First-principles data

[SevenNet-0 (machine-learned potential)] HfSi5C6 (P3m1): bulk modulus = 207 GPa